formula & case & functional & length of the Al–C bond that is cleaved in the reaction [Å] & Mayer bond order of the reaction's scissile Al–C bond & length of the Al–N bond that is cleaved in the reaction [Å] & Mayer bond order of the reaction's scissile Al–N bond & aluminum–nitrogen distance for the bond that the reaction forms [Å] & Mayer bond order of the Al–N bond formed in the reaction \\
\hline
reactant complex of the gas-phase ligand exchange Al(CH3)2Cl + Al(N(CH3)2)3 → Al(N(CH3)2)(CH3)Cl + Al(N(CH3)2)2(CH3) & spin-zero state & ωB97X-D3(BJ) & 1.95 & 1.17 & 1.95 & 0.67 & 1.95 & 0.65 \\